DFT results

r²SCAN gives Fe2P-type Pt2Ge (space group P-62m) a magnetic moment of 0.00 μB/atom.

r2SCAN+rVV10 predicts that ZnHfF6 (space group R-3) has a heat of formation of -3.53 eV/atom.

r²SCAN predicts that LaPt2P2 (space group P4/nmm) has an average volume per atom of 18.0 A^3/atom.

r²SCAN predicts that Pt3Ga7 (space group Im-3m) has a heat of formation of -0.56 eV/atom.